| Compound | Space group | System | Method | Remark | Formation energy [eV per atom] |
|---|---|---|---|---|---|
| intermetallic Mg3Pd4Cd2 | P-3m1 | - | PBEsol | - | -0.53 |
| Ta2VFe3 | P63/mmc | - | MS-PBEl | doubtful: it includes the strain energy of another functional's geometry | -0.18 |
| intermetallic Co3Cu4 | R3m | - | PBEsol | - | 0.08 |
| LiLuF4 | I41/a | started as C2/c | PBEsol | - | -3.72 |
| intermetallic Fe3Pd4 | C2/m | - | BEEF-vdW | - | -0.05 |
| intermetallic Rh5Co | P4/mmm | - | PBEsol | - | 0.03 |
| intermetallic CoAuCu3In | P3m1 | - | PET-OMat-S (machine-learned potential) | - | 0.12 |
| lanthanum nickel vanadium oxide La2NiVO6 | R-3 | - | PBEsol | not the ground state | -2.69 |